Calculated properties

With HSE06, we obtain for ordered Sr0.875Ca0.125TiO3 in Pm-3m, no. 221 a calculated band gap in the presence of spin-orbit coupling of 3.33 eV.